DFT results

Crystal	Symmetry	Case	Method	Remark	ΔE_sub [eV]
CuK₂Br₃	No. 62	I incorporated on the Br sublattice (site 1 of 3), substitution level 1/24	HSE06	doubtful: it includes the strain energy of another functional's geometry	0.53
PdRhFe₂	No. 123	Li incorporated on the Pd sublattice, substitution level 1/8	PBEsol	-	0.56
Cd₅MgS₆	No. 156	Se incorporated on the S sublattice (site 2 of 6), substitution level 1/18	PET-OMat-S (machine-learned potential)	-	0.10
scheelite-type ScVO4	I41/a	Bi substituting for Sc, 1 in 8	LDA	doubtful: it includes the strain energy of another functional's geometry	6.65
Ni₂Y₂O₇	No. 227	N incorporated on the O sublattice (next to 2 Ni), substitution level 1/28	r2SCAN	-	3.85
CuIr₃Hf₄	No. 25	Ni incorporated on the Cu sublattice, substitution level 1/4	r2SCAN+rVV10	doubtful: it includes the strain energy of another functional's geometry	-0.54
SrAgCu	I-4m2	Mn substituting for Cu, 1 in 10	PBEsol	-	1.45
Zn₂Hg₂STe₃	No. 8	Cd incorporated on the Zn sublattice (next to 4 Te), substitution level 1/8	HSE06	doubtful: it includes the strain energy of another functional's geometry	0.21
eulytite (bismuth orthosilicate)	-	Ti incorporated on the Bi sublattice, substitution level 1/8	r2SCAN	-	-3.13
SnHfS₃Te	No. 156	Cl incorporated on the S sublattice (site 1 of 3), substitution level 1/12	SCAN+rVV10	doubtful: it includes the strain energy of another functional's geometry	0.20
Cs2ScCl5	P4/mmm	Se substituting for Cl (6-fold site), 1 in 20	r2SCAN	-	3.24
GeSi2	Fmmm	Ga substituting for Ge (next to 2 Ge and 2 Si), 1 in 12	PBEsol	-	0.32